{"formula": "bare Rh(111)", "case": "Pt atom (bonded to 4 C, and to 3 Rh of the surface) of intact adsorbed Pt(MeCp)Me3, coverage 1.01 per nm²", "xc": "r2SCAN ΔSCF on r2SCAN+rVV10 geometries", "remark": "not checked against measurements; partly dissociated, with a bond stretched by over 18%; less sure for a transition metal in a compound", "core-level Pt 4f7/2 binding-energy shift (relative to Pt bonded to 8 C in gaseous Pt(MeCp)Me3, after adding the adsorbate-free surface's work function) [eV]": -1.32, "initial-state part of the Pt 4f7/2 shift (relative to Pt bonded to 8 C in gaseous Pt(MeCp)Me3, after adding the adsorbate-free surface's work function) [eV]": 1.25, "final-state (screening) part of the Pt 4f7/2 shift (relative to Pt bonded to 8 C in gaseous Pt(MeCp)Me3, after adding the adsorbate-free surface's work function) [eV]": -2.57}
{"formula": "cristobalite-like GeSe2", "sg": "I-42d", "case": "point defect Mo_i, in the growth that favours it most, with chemical potentials relative to the elements of -1.42 eV for Mo", "xc": "r2SCAN+rVV10 with HSE06 band edges", "remark": "a lower state may be missing; an unsure finite-size correction; not checked against measurements", "formation energy at the VBM for charge state +3 [eV]": 0.69}
{"formula": "clean (-111) face of HfO2 in the monoclinic phase", "case": "S atom (bonded to H and C, and to Hf of the surface; donating an H bond to O) of intact adsorbed BuSH, coverage 0.76 per nm²", "xc": "r2SCAN on r2SCAN+rVV10 geometries", "S Bader charge (ground state) [e]": -0.17, "S Bader charge (core-hole state, incl. hole charge) [e]": -0.15, "Bader electrons gained by the adsorbate upon core-hole creation (overestimates the charge transfer)": 0.23}
{"formula": "Ag solute occupying a host-atom site in the Σ5 (310)/[001] symmetric tilt GB of fcc Cu", "case": "one Ag atom per 0.20 nm² of boundary, pulled along its normal at 0 K with the lateral lattice held, 40-site bicrystal 3.6 Å across at its narrowest with boundaries 12 Å apart", "xc": "GGA-PBEsol", "remark": "not checked against measurements; usually a few % past an instability", "peak normal stress σ_max in an ab initio tensile test [GPa]": 17.9}
{"formula": "Nb at the coincidence interface of Rh(111) with Ti-terminated TiN(111)", "case": "one solute atom per 1.00 nm², matched at 16:13 surface cells, rotated by 13.9°, TiN strained by -0.4% and -0.4%", "xc": "RPBE", "remark": "the same calculation in r2SCAN missed its lab check; an idealized interface, with no sites tried inside the TiN; the conductor would break within itself first", "Rice-Wang change in work of separation per solute atom, solute on the Rh fracture surface (negative if embrittling) [eV]": -0.43}
{"formula": "amorphous In-Ga-Zn-O (In:Ga:Zn = 1:2:1)", "case": "In atom (bonded to 6 O; 2.78 Å from the defect) at interstitial H (charge -1; as H on metal; nearest metals Ga at 1.6 Å, Zn at 2.1 Å, In at 2.8 Å, Zn at 3.0 Å and Zn at 3.2 Å)", "xc": "r²SCAN", "remark": "not checked against measurements; a learned potential made the glass; usually not the lowest form at this charge; without the cell's charged background, about 0.2 eV higher per unit of positive charge; with the core hole its sign may differ", "initial-state ΔBE(In 1s) vs. the In mean in the defect-free film [eV]": 0.64, "In 1s BE shift (initial state only, same atom, defective minus pristine) [eV]": -0.05}
{"formula": "Ni2Si", "sg": "Pnma", "case": "free-standing 0.74 nm thick (010) film, 4 atomic layers, 300 K, current along [100]", "xc": "PBEsol on rescaled r2SCAN geometries", "remark": "not checked against measurements", "conductance per unit width in the ballistic limit [G₀/nm]": 5.78, "ballistic conductance normalised to cross-sectional area [×10¹⁵ S/m²]": 0.607, "ballistic conductance per unit area relative to bulk": 0.885, "conductivity relative to bulk at the same constant relaxation time": 0.511}
{"formula": "dissociation of adsorbed Si3H8 into adsorbed SiH3SiH2SiH2 and H on F-covered, Si-terminated tetragonal WSi2(112) (14.5 F nm⁻²)", "case": "1.24 nm² cell", "xc": "r2SCAN+rVV10//rev-vdW-DF2", "remark": "the same calculation in rev-vdW-DF2 missed its lab check on clean surfaces' barriers; the layer has a lower arrangement that the search missed; the surface itself rearranges; counts from the reactant's rearranged layer; the top may be too high, as its layer is in a higher form than the reactant's; may include a further rebuilding of the surface; it binds differently on the clean surface", "ΔEa,app (covered − clean), with gas-phase reference states [eV]": 1.48}
{"formula": "loss of one H atom from adsorbed CNC(CH3)NC to the Ni(111) surface, leaving CNC(CH2)NC* and H*", "xc": "r2SCAN+rVV10//rev-vdW-DF2", "remark": "the same calculation in rev-vdW-DF2 missed its lab check", "barrier height from the adsorbed reactant to the transition state [eV]": 1.79}
{"formula": "solid Os(tfac)2(CO)2", "case": "molecular crystal, space group P-1, 2 formula units per primitive cell, hypothetical packing copied from the Ru analogue, an ordered model of a disordered crystal", "xc": "r2SCAN-D4//rev-vdW-DF2", "remark": "the same calculation in rev-vdW-DF2 missed its lab check on differences between like compounds; melting and decomposition are ignored; this method overstates metal-organics' vapor pressures, on average over tenfold", "log10 vapour pressure (Pa) at 25 °C": -0.1, "log10 vapour pressure (Pa) at 75 °C": 2.4, "log10 vapour pressure (Pa) at 125 °C": 4.3, "sublimation temperature T_sub at a vapour pressure of 1 mmHg [K]": 341}
{"formula": "amorphous In-Ga-Zn-O (In:Ga:Zn = 2:1:3)", "case": "O atom (bonded to 2 In and 2 Zn; 2.77 Å from the defect) at interstitial H (charge -1; as H on metal; nearest metals Zn at 1.6 Å, Zn at 1.7 Å, Zn at 2.8 Å, Zn at 2.8 Å and Ga at 3.0 Å)", "xc": "LAK on r2SCAN geometries", "remark": "such values missed their lab check; a learned potential made the glass; usually not the lowest form at this charge", "NQCC C_Q for ¹⁷O [MHz]": -2.77}
{"formula": "WC", "sg": "P-6m2", "case": "interstitial Br, Br takes a site of C and pushes that atom out, under 1 bar each of HBr and H2, if no compound forms", "xc": "r2SCAN+rVV10 on rescaled r2SCAN geometries", "remark": "not checked against measurements; the small cell strains the interstitial, raising its energy", "log₁₀ solubility of Br (Br/host atomic ratio) at 100 °C": -157.3, "log₁₀ solubility of Br (Br/host atomic ratio) at 400 °C": -89.6, "log₁₀ solubility of Br (Br/host atomic ratio) at 800 °C": -58.0}
{"formula": "Al", "sg": "Fm-3m", "case": "interstitial Al at the 1/2⟨110⟩ 60° dislocation, Burgers vector 1/2⟨110⟩, line along ⟨110⟩, glide plane (111), one defect per 8.5 Å of line", "xc": "GGA-PBEsol", "remark": "the same calculation in r2SCAN missed its lab check; may not be converged with the cell's size", "defect–dislocation interaction energy, with attraction counted as positive [eV]": 2.30}
{"formula": "gaseous La(OH)", "case": "name: hydroxolanthanum", "xc": "G0W0@ωB97X-D3(BJ)//ωB97X-D3(BJ)", "remark": "not checked against measurements", "IE of occupied level 1, numbered from the top with degenerate levels merged [eV]": 5.4, "IE of occupied level 2, numbered from the top with degenerate levels merged [eV]": 11.7, "IE of occupied level 3, numbered from the top with degenerate levels merged [eV]": 15.7, "IE of occupied level 4, numbered from the top with degenerate levels merged [eV]": 25.9, "IE of occupied level 5, numbered from the top with degenerate levels merged [eV]": 26.6, "IE of occupied level 6, numbered from the top with degenerate levels merged [eV]": 30.4}
{"formula": "(110) surface of NiF2", "case": "reaction NiH2* → Ni vacancy + NiH2(g) at a top Ni atom (originally bonded to 5 F), 1.20 nm² cell", "xc": "ωB97M-V//r2SCAN+rVV10", "remark": "not checked against measurements; another spin state is close in energy", "desorption energy (E_des) of the etch product [eV]": 4.82}
{"formula": "I adatom on Ru(0001) with 3.1 Me-amd per nm² preadsorbed", "case": "1.59 nm² cell, Me-amd: N,N'-dimethylacetamidinate", "xc": "rev-vdW-DF2", "remark": "this method missed its lab check on clean surfaces; the clean surface's cell may differ in width", "adsorption energy relative to that on the clean surface (positive = destabilized) [eV]": 0.50}